DFT results

Formula & System & Theory & Remark & Result \\
\hline
bixbyite Y$_{2}$O$_{3}$ & diffusion of the Al$_\text{Y}$-Vac$_\text{Y}$ complex, path: the lowest for long-range travel, charge -3 & GGA-PBEsol & a rival form or path lies close; not checked against measurements & lowest principal value of the elastic dipole difference, saddle point minus orientation-averaged ground state (positive = expansive) -4.6 eV; ΔP$_{2}$ (ΔP$_{1}$ ≤ ΔP$_{2}$ ≤ ΔP$_{3}$), principal values of the saddle-point elastic dipole minus the orientation-averaged ground-state dipole, positive = expansive 11.3 eV; ΔP$_{max}$, largest principal elastic dipole of the transition state after subtracting the orientation-averaged ground-state dipole (positive for dilatation of the crystal) 15.0 eV \\
polar Pca2_1 Hf$_{0.5}$Zr$_{0.5}$O$_{2}$(001) slab between the Ti faces of two TiN(111) electrodes shorted together & monodomain ordered-alloy film 8 cation layers thick, rock-salt TiN strained into registry with it, atomically sharp interfaces, cubic fluorite taken as zero polarization, O added to the top interface at 1/6 per outermost cation, P$_{up}$ state (toward the top electrode) & r2SCAN+rVV10 & not checked against measurements & out-of-plane polarization at the film center normalized to the bulk value 97 % \\
amorphous indium gallium zinc oxide with an atomic ratio of In:Ga:Zn = 2:3:1 & In atom (bonded to 6 O; 3.47 Å from the defect) at an O vacancy holding one H (charge +1; as H on metal; the missing O was bonded to 2 In, 1 Ga and 1 Zn; nearest metals Ga at 1.8 Å, In at 2.1 Å, Zn at 2.5 Å, In at 2.5 Å and In at 3.6 Å) & HSE06 on r2SCAN geometries & such values missed their lab check, which had only other elements; a learned potential made the glass & C_Q(¹¹⁵In) 97 MHz \\
amorphous In-Ga oxide (In:Ga = 1:1) & In atom (bonded to 5 O; 3.73 Å from the defect) at an O vacancy (charge 0; the missing O was bonded to 2 In and 1 Ga; nearest metals In at 1.6 Å, In at 1.8 Å, Ga at 2.2 Å, Ga at 3.6 Å and Ga at 3.7 Å) & LAK on r2SCAN geometries & such values missed their lab check, which had only other elements; a learned potential made the glass & C_Q(¹¹⁵In) -348 MHz \\